Simulation summary

crystal, space group, system, functional, remark, result
"bare tetragonal SrTiO3(001), TiO2-ended", -, "etch step *OH + *OH → *O + H2O(g) (H2O forming from OH and a neighbouring OH; once the site has reacted with 2 HCl), 1.21 nm² cell", ωB97M-V//r2SCAN+rVV10, not checked against measurements; the initial surface may have a lower form, reaction energy to the separated products 2.13 eV; E_rxn to the adsorbed product state 0.78 eV
cubic diamond (C), -, "S_C-Mg_C complex, charge state +1, total spin 1/2, approximate point group C3v", r2SCAN on HSE06 geometries, -, sum of C atomic spin populations 0.85 electrons; sum of Mg atomic spin populations 0.05 electrons; sum of S atomic spin populations 0.10 electrons
"tetragonal P4mm PbTiO3 (001) grown on a SrO-terminated SrRuO3(001) bottom electrode and capped with an Ag(001) top electrode, in short circuit", -, "film of 17 cation planes, TiO2-terminated on both sides, cubic SrRuO3 perovskite and fcc silver adopting the film's in-plane lattice, abrupt single-domain model, polarized away from the top interface", LDA on r2SCAN+rVV10 geometries, "not checked against measurements; the top electrode is strained by up to 5.0%; sensitive to the k-mesh; carriers spilled into the film in r2SCAN+rVV10, so barriers and fields reflect a pinned band edge, not the interface", out-of-plane electric field E_z inside the film (negative if antiparallel to P) -3.3 MV/cm
AlN, P63mc, "interstitial Mg at the perfect basal screw dislocation, Burgers vector 1/3⟨11-20⟩, line along ⟨11-20⟩, core structure: shuffle set, in the middle of a six-membered ring, one defect per 12.4 Å of line", HSE06 on r2SCAN geometries, "the same calculation in r2SCAN missed its lab check in Si; the core shifts or is rebuilt, so it depends on the defects' spacing", "defect–dislocation interaction energy at E_F = E_g/2 above the VBM, attraction counted as positive, charge +1 at the core and +2 in bulk 1.97 eV; defect–dislocation interaction energy at defect charge q = +2, with attraction counted as positive 1.47 eV; defect–dislocation interaction energy at defect charge q = 0, with attraction counted as positive 5.87 eV; defect–dislocation interaction energy at defect charge q = -2, with attraction counted as positive 6.68 eV"
Re, "P63/mmc, hexagonal", "shear plane (10-10), shear direction [-12-10], remaining stresses zero", DFT (PBEsol), "in r2SCAN the structure is unstable, or nearly so, even before it's strained", Cauchy shear stress τ under 17.5% shear deformation 16.4 GPa; Cauchy shear stress τ under 19.2% shear deformation 15.9 GPa; Cauchy shear stress τ under 21% shear deformation 15.5 GPa
beta-Si3N4, -, "V_N-O_N complex, 3-fold Si-coordinated N site (mean distance 1.73 Å) and 3-fold Si-coordinated N site (mean distance 1.74 Å), total magnetic moment 0 μB for q = -2 and 1 μB for q = -3", DD-r2SCAN, such values missed their lab check, vertical emission energy for radiative electron capture at charge state -2 0.32 eV; vertical optical transition energy for electron ionization at q = -3 2.38 eV; classical (Franck-Condon) emission energy for radiative hole capture at charge -3 4.57 eV; vertical photoionization energy for hole emission from charge state -2 6.63 eV
cubic AlAs, -, "Sn_i, at the energy minimum of the migration path", DFT (PBEsol), a rival form or path lies close; not checked against measurements, "triply degenerate eigenvalue of the elastic dipole tensor (q = +2, E_F = E_v, > 0 for dilatation of the crystal) 11.6 eV"
amorphous LaAlO3, -, "one H2 molecule, at one cell's lowest site, centred 2.44 Å from the nearest atom of the undisturbed glass, closest contact H to O 2.28 Å", PBE0-D3(BJ) on r2SCAN+rVV10 geometries, not checked against measurements; a learned potential made the glass; a structure isn't fully relaxed, "solution energy E_sol (gas-phase reference, negative = bound) -0.08 eV"
SiH3 on Si-terminated tetragonal MoSi2(112) with 6.5 CH3 nm⁻² preadsorbed, -, A = 1.24 nm², rev-vdW-DF2, this method missed its lab check on clean surfaces; the surface itself rearranges; the layer has a lower arrangement that the search missed; may include a further rebuilding of the surface, E_form using SiH4 gas and H2 gas as references -0.36 eV; adsorption energy difference from the bare surface (positive if weaker) 0.43 eV
NbAl3, I4/mmm, "D022 structure, under a constant hydrostatic pressure of 8 GPa, in tension along [100], other stresses relaxed, stress and strain counted from the hydrostatic state", DFT (r2SCAN), past the first instability in r2SCAN, "lowest vibrational frequency of a small supercell strained 15% in tension (rigid translations removed, imaginary shown as negative) -1.59 THz"
Cu, "Fm-3m, cubic", "substitutional Mn-F pair (both on Cu sites), 108-site supercell, 4.59 Å apart on lattice sites 4.37 Å apart, no shared host neighbours", DFT (r2SCAN), -, magnetic moment on the Mn atom 3.92 μ_B; magnetic moment on the F atom 0.00 μ_B
Co65Ta35 in the amorphous state, -, "liquid-quenched, ferromagnetic initialisation, clamped nuclei", PBEsol + Kubo-Greenwood, this method missed its lab check on glasses; from only two cells; a learned potential made the glass, "spin-resolved residual resistivity, spin parallel to the initial moments 300 μΩ-cm; residual resistivity of one spin channel alone, spin antiparallel to the starting moments 290 μΩ-cm"
diamond cubic Si, Fd-3m, "Al on Si's site next to interstitial O, net spin 1 μB at charge 0 and 0 μB at charge -1", hybrid DFT (HSE06), one charge is never the lowest (negative U), ε(0/−1) − E_v 0.20 eV; E_c − ε(0/−1) 0.94 eV
bulk BP (F-43m) in which Be substitutes for 6.25% of the B (N_Be = 2.7×10²¹ cm⁻³), -, "neutral dopants in a periodic supercell, undoped r2SCAN lattice parameters, without SOC", TASK on r2SCAN geometries, not checked against measurements, doping-induced valence band edge shift (aligned at the host cores) 0.281 eV; fraction of spectral weight preserved at the valence band edge 93 %; projection of the VBM state onto Be 4.2 %; host-core-aligned shift of the conduction band minimum (CBM) with doping 0.190 eV; band-unfolding weight of the CBM state 97 %; Be contribution to the conduction band minimum 1.6 %
one Se guest atom on free-standing monolayer 1H-WS2 with a top-and-bottom pair of V_S (closest possible), -, at the transition state for permeation, r2SCAN+rVV10, bonds of the sheet break open, total spin magnetic moment 2 μ_B
unmodified (001) face of monoclinic-phase HfO2, -, "etch step *HfCl + HCl(g) → *HfCl-Cl + H (on 1 O), where Cl is shared with Hf (HCl splitting its H-Cl bond; once the site has reacted with 1 HCl), cell area 1.06 nm²", rev-vdW-DF2//r2SCAN+rVV10, "not checked against measurements; the surface is metastable, as it has a lower form", adsorption energy before reaction (negative if bound) -0.22 eV; reaction energy with the separated reactants as the zero of energy -0.88 eV